DFT results

1. Ba4Al5 (P63/mmc): r²SCAN phonon free energy at 50 K 25 meV/atom, phonon free energy at 100 K 20 meV/atom, phonon free energy at 200 K -5 meV/atom, phonon free energy at 298 K -40 meV/atom, phonon free energy at 600 K -192 meV/atom, phonon free energy at 1000 K -453 meV/atom
2. CoKO2 (P4/nmm): r2SCAN+U phonon free energy at 50 K 55 meV/atom, phonon free energy at 100 K 53 meV/atom, phonon free energy at 200 K 41 meV/atom, phonon free energy at 298 K 21 meV/atom, phonon free energy at 600 K -79 meV/atom, phonon free energy at 1000 K -268 meV/atom